DFT results

| Crystal | Case | Functional | Remark | Surface segregation energy from a substitutional site in bulk Ru, solute at its most stable site on either fracture surface (negative if bound) [eV] |
|---|---|---|---|---|
| Cr at the [1-210](20-21) STGB in hcp Ru (tilt axis [1-210], boundary plane (20-21)) | one impurity atom per 0.72 nm² | r²SCAN | not checked against measurements; the host has moments that may be an artifact | -0.42 |